Compound; Space group; System; Method; Remark; Result
β-Ga2O3; C2/m; Fe on Ga's site next to interstitial Li, in its lowest form at each charge; DD-r²SCAN; "the supercell may bias an open shell's anisotropy; not checked against measurements"; "slope of the defect formation energy versus biaxial strain in the (001) plane (tensile positive) for charge state 0 -231 meV/%; dE_f/dε (uniaxial stress ∥ [100], tensile ε > 0, q = 0) -111 meV/%"
a-In-Zn-O (cation ratio In:Zn = 1:1); -; "Zn atom (bonded to 4 O; 3.75 Å from the defect) at interstitial H (charge -1; as H on metal; nearest metals Zn at 1.6 Å, Zn at 1.7 Å, In at 3.3 Å, Zn at 3.5 Å and In at 3.6 Å)"; DFT (r2SCAN); "not checked against measurements; a learned potential made the glass; usually not the lowest form at this charge; without the cell's charged background, about 0.2 eV higher per unit of positive charge; with the core hole its sign may differ"; "initial-state ΔBE(Zn 1s) vs. the Zn mean in the defect-free film -0.07 eV; Zn 1s binding energy shift without final-state effects, relative to the same atom in the absence of the defect -0.01 eV"
MoF5(a) → MoF4(a) + F(a) on the Mo(110) surface with a preadsorbed aluminum density of 14.3 atoms/nm²; -; A = 1.12 nm²; optB88-vdW//rev-vdW-DF2; the same calculation in rev-vdW-DF2 missed its lab check on clean surfaces' barriers; "transition-state energy relative to the gas-phase reactant -3.83 eV; change in apparent activation energy relative to the clean surface, both measured from the gas phase 0.16 eV"
reaction RuCp2* → Ru(cyclo[CCHCHCHCH])(Cp)* + H* on Ru(0001) precovered with 7.5 CO per nm²; -; A = 1.59 nm²; harmonic transition-state theory on rev-vdW-DF2; "this method missed its lab check on clean surfaces' barriers; any barrier to entering the layer is left out; may be too fast, as any rise to the separated fragments isn't counted"; base-10 logarithm of the reaction probability per incident gas molecule at 300 °C, if not blocked by the layer 0.0
reaction Hf(cyclo[CCHCHCHCH])Cp(NH)Cl* → Hf(cyclo[CCHCHCHCH])(NH)Cl* + (Cp)* on Hf/N-terminated HfN(100); -; -; harmonic transition-state theory on RPBE//rev-vdW-DF2; -; "log10 k_fwd (s⁻¹) at 200 °C -5.7; log10 k_fwd (s⁻¹) at 300 °C -2.5; log10 k_fwd (s⁻¹) at 400 °C -0.2; log10(k_rev/s⁻¹) at 300 °C, per site at unit coverages -4.3"
hydroxylated anatase TiO2(001), with 4.7 terminal OH per nm²; -; "surface Ti atom (bonded to 5 O, and to O of the adsorbate; 1.5 Å below the adsorbate-free surface's top heavy atom) beside the adsorbed product of the step O-TiCl3* + H2O → O-TiCl2(OH)* + HCl (earlier: TiCl4 binds at O-H and loses Cl as HCl), coverage 0.78 per nm²"; HSE06 ΔSCF on r²SCAN+rVV10 geometries; "its lab check passed, but had no case like this; the real surface's full reconstruction is left out; the product may have lower forms; less sure for a transition metal in a compound"; titanium 2p3/2 core-electron binding energy shift (ΔCEBE) from the same level in the substrate 0.11 eV
SiHCl3 adsorbed on Ni-terminated δ-Ni2Si(100) (axes b < a < c) precovered with 22.9 Ni per nm²; -; A = 1.05 nm²; RPBE//rev-vdW-DF2; "the same calculation in rev-vdW-DF2 missed its lab check on clean surfaces; an adsorbed state may be short-lived; it may split as it lands; it binds differently on the clean surface"; change in adsorption energy relative to the clean surface (positive = weaker binding) 0.60 eV
surface reaction Si2H6* → SiH3SiH2* + H* over CoSi(100) (Co/Si termination) at an iPr-amd coverage of 1.3 per nm²; -; 1.56 nm² cell, iPr-amd: N,N'-diisopropylacetamidinate; RPBE//rev-vdW-DF2; "not checked against measurements; it may split as it lands"; surface reaction energy ΔE, each adsorbate in its own cell -0.61 eV
4H-SiC; -; beryllium–sulfur defect pair (BeSi–SC), 4H polytype, charge 0, on the C site with 4 Si at 1.89 Å and the Si site with 4 C at 1.89 to 1.90 Å, atom: Si with 3 C at 1.84 Å and 1 S at 2.17 Å, 2.2 Å from the defect; r²SCAN ΔSCF; "such values missed their lab check; the frozen core may make Si's shifts 10 to 20% too large"; "Si 2p XPS chemical shift vs. the equivalent site in the defect-free crystal 0.59 eV; ΔE_B(Si 2p) relative to the perfect-crystal Si site average 0.57 eV; Si 2p initial-state CLS vs. the equivalent site in defect-free bulk 0.60 eV; final-state relaxation contribution to the Si 2p BE shift from the perfect-lattice value at the same site -0.01 eV"
SiO2 on Si(001); -; "O atom (bonded to 2 Si at 1.60 to 1.73 Å with an angle of 137°; 3.7 Å from the defect's centre; 0.2 Å into the amorphous SiO2 from the interface) at a regular Si-Si bond with added H (charge -1; 0.3 Å into the amorphous SiO2 from the interface) in a stack"; PBEsol ΔSCF on HSE06 geometries; "atoms' shifts narrowly missed their lab check; one small model of the interface; the passivant doesn't stay bonded at the defect"; "defect-induced shift in the O 1s binding energy of the same atom -1.13 eV; O 1s chemical shift due to initial-state effects, relative to the same atom in the defect-free system -0.90 eV; final-state (screening) contribution to the O 1s binding energy shift relative to the same atom in the defect-free structure -0.23 eV"
a-In-Ga-O (cation ratio In:Ga = 2:1); -; "In atom (neighbours O at 2.12, 2.12, 2.17, 2.18 and 2.44 Å; H at 1.93 Å; nearest metal Ga at 3.06 Å; 1.93 Å from the defect) at interstitial H (charge -1; as H on metal; nearest metals In at 1.9 Å, In at 1.9 Å, Ga at 2.3 Å, In at 3.2 Å and Ga at 3.3 Å)"; HSE06 on r²SCAN geometries; "such values missed their lab check, which had only other elements; a learned potential made the glass; usually not the lowest form at this charge"; "¹¹⁵In nuclear quadrupole coupling constant (C_Q) 217 MHz; asymmetry η_Q of the quadrupole coupling tensor 0.73"
reaction Pt(CH3)2(CO)2* + O* → Pt(CH2)(CH3)(CO)2* + OH* on the Pt(111) surface; -; -; optB88-vdW//rev-vdW-DF2; the same calculation in rev-vdW-DF2 missed its lab check; reaction barrier referenced to the separately adsorbed reactants 1.60 eV